r2SCAN+rVV10 run on 2×1-reconstructed Si₀.₅Ge₀.₅(100) surface, one H on each dimer atom, after it has adsorbed 2.4 HCl per nm², 1.23 nm² cell (remark: a rebuilt layer, which a real surface needn't reach; one random arrangement of the alloy) finished: average Bader charge, before surface modification, on surface Si atoms that receive 1 added H = 0.07 e, post-modification mean Bader charge of surface Si bound to 1 added H = 0.79 e, avg. length of intact Si–Ge/Si–Si back bonds, before modification, surface Si binding 1 added H = 2.386 Å, bond distance averaged over the intact back bonds from surface Si carrying 1 added H to its Ge and Si neighbors, after modification = 2.374 Å